Computed values

compound, system, theory, remark, result
surface step CH2C(CH)CCH(ads) → CH2C(C)CCH(ads) + H(ads) on CsCl-structured RuSi(110) with mixed Ru/Si termination, -, rev-vdW-DF2, the surface itself rearranges, C-H distance in the transition state (breaking bond) 1.77 Å; magnitude of the transition state's imaginary frequency (rigid slab) 787 cm-1; net Bader charge on the adsorbate in the transition state -2.50 e; zero-point correction to the forward barrier -0.17 eV
a-Si3N4 with 4.3 NH2 sites and 4.3 NH sites per nm² of surface, "N atom (in C6H18HfN3; bonded to 2 C and Hf; N-C 1.45 Å, N-Hf 2.02 Å) of the adsorbed product of the step N-H* + Hf(NMe2)4 → N-Hf(NMe2)3* + HNMe2, θ = 0.86 nm⁻²", PBEsol ΔSCF on r2SCAN+rVV10 geometries, "not checked against measurements; one small patch, and a learned potential made the glass; the surface is metastable, as it has a lower form; the product may have lower forms", core-level N 1s binding-energy shift (relative to N bonded to 2 C and Hf in gaseous Hf(NMe2)4) -0.77 eV